Calculated properties

* ordered Ge0.5Si0.5O2 (Cc), biaxially strained by -0.8% in the (001) plane: PET-MAD-S 1.6 (machine-learned potential) E_strain 0.430 meV/atom, half-trace of the in-plane stress tensor (compression negative) -0.551 GPa
* Ga2CuInO4 (P-6m2), sheared by +3.38% between the [0001] and [11-20] axes: DFT-PBEsol E_strain 1.555 meV/atom, shear stress 1.256 GPa
* anatase TiO2 (I41/amd), +0.5% uniaxial strain along [110]: DFT-PBE E_strain 0.136 meV/atom, applied uniaxial stress (σ > 0 for tension) 0.805 GPa
* β-quartz silica, biaxially strained by +1.5% in the (10-10) plane: PBE+D3(BJ) E_strain 3.781 meV/atom, half-trace of the in-plane stress tensor (compression negative) 3.072 GPa
* Mo2Se3Te (P3m1), -1.2% biaxial strain in the (0001) plane: PET-OMAD-S+D3(BJ) (machine-learned potential) E_strain 3.830 meV/atom, half-trace of the in-plane stress tensor (compression negative) -2.660 GPa
* SnHfO4 (Cmmm), biaxially strained by +1.6% in the (001) plane: DFT-PBE E_strain 6.124 meV/atom, half-trace of the in-plane stress tensor (compression negative) 4.900 GPa
* Na2HCl (R-3m), -2.4% biaxial strain in the (0001) plane: MACE-MPA-0 (machine-learned potential) E_strain 4.135 meV/atom, half-trace of the in-plane stress tensor (compression negative) -1.576 GPa
* SnZrPb2O6 (P4mm), biaxially strained by +0.5% in the (110) plane: PET-MAD-S 1.6 (machine-learned potential) E_strain 0.585 meV/atom, half-trace of the in-plane stress tensor (compression negative) 1.303 GPa
* TlZn3PAs2 (P-6m2), biaxially strained by +0.5% in the (0001) plane: PET-OMat-S (machine-learned potential) E_strain 0.274 meV/atom, half-trace of the in-plane stress tensor (compression negative) 0.409 GPa
* In2GaAlP4 (R3m), +2.4% uniaxial strain along [11-20]: PET-MAD-S 1.6+D3(BJ) (machine-learned potential) E_strain 3.855 meV/atom, applied uniaxial stress (σ > 0 for tension) 2.272 GPa
* Al2Ga2PAs3 (Cm), under uniaxial strain of -2% in the [100] direction: GFN1-xTB (tight binding) E_strain 2.799 meV/atom, applied uniaxial stress (σ > 0 for tension) -2.006 GPa
* ZnCdLi2F6 (R3), under uniaxial strain of +0.8% in the [11-20] direction: DFT-PBEsol E_strain 0.089 meV/atom, applied uniaxial stress (σ > 0 for tension) 0.620 GPa